Al2ScIn3N6 (space group P31m); DFT-r2SCAN; Debye temperature from elastic wave velocities 500.9 K
TaAlBa2O6 (space group Fm-3m); LAK; E_form -3.3 eV/atom
GeSb2STe3, ultrathin sheet; DFT-HSE06 (remark: doubtful); VBM depth below vacuum 4.6 eV
BiSnSbTe4, ultrathin sheet; DFT-PBEsol; VBM depth below vacuum 5.1 eV
NaHSn2O5 (space group Cm); SevenNet-0 (machine-learned potential); atomic volume 14 A^3/atom
Al3GaO6 (space group R3), at 12 GPa; SCAN; atomic volume 8 A^3/atom
FeNaO2 (space group P41212); DFT-PBEsol (remark: doubtful); directionally averaged hole effective mass (harmonic mean) 3.890 m_0
In5YN6 (space group P2/m); DFT-HSE06; computed band gap Eg 1.0 eV
ZnPb2S3 (space group P3m1); DFT (LDA); computed smallest direct gap 1.479 eV
In3ScO6 (space group Cm); MACE-MPA-0 (machine-learned potential); atomic volume 13 A^3/atom
MgI2 (space group R-3m), (0001)-plane biaxial strain: -1.5%; PBE+D3(BJ); minimum optical phonon frequency ω_min at the Γ point (imaginary modes negative) 65.71 cm^-1
ZnCd2MgS4 (space group P3m1), uniaxially strained by +2% along [1-100], zero transverse strain; DFT-r2SCAN; effective mass of electrons 0.20 m_0
Bi2SnS6 (space group R3); DFT (LDA) (remark: doubtful: it includes the strain energy of another functional's geometry); E_form -0.2 eV/atom
NbPbSr2O6 (space group P4/mmm); WC; minimum optical phonon frequency ω_min at the Γ point (imaginary modes negative) -201.4 cm^-1
AlGa2P3 (space group Imm2); vdW-DF-C09; computed smallest direct gap 1.965 eV
Ni2PCl (space group P-4m2); DFT (LDA); atomic volume 14 A^3/atom